La2Tc2Br [P63/mmc]
functional: r2SCAN+rVV10
450 nm reflectance: 42 %
550 nm reflectance: 44 %
633 nm reflectance: 46 %
650 nm reflectance: 48 %

GaAg₄Te₅ [I4/m, #87]
functional: r2SCAN+rVV10
450 nm reflectance: 39 %
550 nm reflectance: 36 %
633 nm reflectance: 40 %
650 nm reflectance: 44 %

beta-Sn
functional: r²SCAN
450 nm reflectance: 86 %
550 nm reflectance: 85 %
633 nm reflectance: 83 %
650 nm reflectance: 82 %

MnTa₃B₇ [Cmcm, #63]
functional: r²SCAN
450 nm reflectance: 54 %
550 nm reflectance: 59 %
633 nm reflectance: 62 %
650 nm reflectance: 63 %

Ga3Ge [Pm-3m]
functional: r²SCAN
450 nm reflectance: 90 %
550 nm reflectance: 92 %
633 nm reflectance: 92 %
650 nm reflectance: 92 %

AgPt₂Sr₂ [C2/c, #15]
functional: r²SCAN
450 nm reflectance: 43 %
550 nm reflectance: 44 %
633 nm reflectance: 43 %
650 nm reflectance: 44 %

CrP₂ [C2/m, #12]
functional: r²SCAN
450 nm reflectance: 48 %
550 nm reflectance: 47 %
633 nm reflectance: 45 %
650 nm reflectance: 45 %

RuMg₂Ge₂ [C2/m, #12]
functional: r²SCAN
450 nm reflectance: 46 %
550 nm reflectance: 46 %
633 nm reflectance: 47 %
650 nm reflectance: 48 %